DFT results

At the DFT (PBE) level, CoPt (Pm-3m, #221) (remark: doubtful) shows a Fermi-surface average of v_F of 2.404 10⁵ m/s.
According to DFT (PBEsol), CaSnGe2 (P4/mmm) (remark: doubtful) has a Fermi-surface average of v_F of 6.598 10⁵ m/s.
At the DFT (PBE) level, L12 ScIn₃ (-2.4% axial strain in the [111] direction) (remark: doubtful) shows a Fermi-surface average of v_F of 5.695 10⁵ m/s.
At the r²SCAN+rVV10 level, ZrMoN₂ (P-6m2, #187) ((10-10) in-plane biaxial strain of +2%) (remark: doubtful) shows a Fermi-surface average of v_F of 2.540 10⁵ m/s.
At the DFT (PBEsol) level, HfTiSi2 (Cmmm) (remark: doubtful) shows a Fermi-surface average of v_F of 4.118 10⁵ m/s.
At the r2SCAN meta-GGA level, GaSnAs₂ (R-3m, #166) (external pressure of 7.5 GPa) (remark: doubtful) shows a Fermi-surface average of v_F of 10.50 10⁵ m/s.
According to DFT (PBE), SnZnPF (P4/mmm, #123) (remark: doubtful) has a Fermi-surface average of v_F of 8.080 10⁵ m/s.
At the DFT (PBEsol) level, β1-Ni₃Si (external pressure of 10 GPa) shows a Fermi-surface average of v_F of 1.723 10⁵ m/s, a free-carrier plasma energy averaged over all directions of 1.905 eV and an orientation-averaged ρλ product of 23.63 10⁻¹⁶ Ω m².
At the r2SCAN meta-GGA level, VNiCu (Imm2, #44) (-1.5% axial strain in the [001] direction) shows a Fermi-surface average of v_F of 3.981 10⁵ m/s.
At the PBEsol+SOC level, HgZrNSb (P3m1, #156) shows a Fermi-surface average of v_F of 2.604 10⁵ m/s.
According to DFT (PBE), TlGaBi₂ (P-4m2, #115) has a Fermi-surface average of v_F of 6.316 10⁵ m/s.
According to DFT-LDA, AuSbS₂ (P4mm, #99) has a Fermi-surface average of v_F of 9.598 10⁵ m/s.